| compound | symmetry | method | bulk modulus K [GPa] |
|---|---|---|---|
| CaZn7Ni8O16 | R-3m | r2SCAN+U | 194 |
| Ba3Y2F12 | P4/mbm | r²SCAN | 61 |
| ordered In0.5Al0.5O | R-3m | r²SCAN | 168 |
| Tm3Pd8Sb4 | Fm-3m | r²SCAN | 130 |
| Ca4Zr3V8TcO32 | Fmm2 | r²SCAN | 135 |
| Pt5CdSi | P4/mmm | r²SCAN | 213 |
| MgAg12Zn6 | R-3 | r²SCAN | 101 |
| La2Ir2Sn | P4/mbm | r2SCAN+rVV10 | 95 |
| BaMg6Hg2 | P4/mmm | r²SCAN | 38 |
| BaPdAl4 | Pmma | r²SCAN | 56 |
| Sm2(CN2)3 | C2/m | r²SCAN | 104 |
| ZrIrP | Pnma | r²SCAN | 232 |
| Cu3ScSe3 | R-3 | r2SCAN+rVV10 | 75 |
| L12 MnPt3 | Pm-3m | r²SCAN | 228 |
| Zn2SnSiN4 | Pmn21 | r²SCAN | 181 |
| LiCoAsO4 (lithium cobalt arsenate) | Pnma | r2SCAN+U | 93 |
| In4GeAs2S | I-4 | r2SCAN+rVV10 | 57 |
| CuZn2GaTe4 | I-42m | r2SCAN+rVV10 | 55 |
| FeCo2 | P4/mmm | r²SCAN | 200 |
| CaTi5O11 | Pnma | r²SCAN | 178 |
| Ba2O(SO4) | C2/m | r²SCAN | 36 |
| tetragonal perovskite sodium tantalate | - | r²SCAN | 155 |
| NaZnP | P4/nmm | r²SCAN | 49 |
| KMg4(PO4)3 | Pnnm | r²SCAN | 85 |
| CrOBr (chromium oxybromide) | Pmmn | r2SCAN+rVV10 | 50 |
| Ba8CoNb7O28 | Cm | r²SCAN | 48 |
| CuAlSnS4 | P4122 | r2SCAN+rVV10 | 91 |
| Mn3CrSe6 | R-3 | r²SCAN | 51 |
| Pd5AlTe | P4/mmm | r²SCAN | 142 |
| BaHf7AsO16 | P1 | r²SCAN | 170 |
| Fe2Co13 | P-1 | r2SCAN+rVV10 | 213 |
| Y2Au3Al5 | Ibam | r²SCAN | 107 |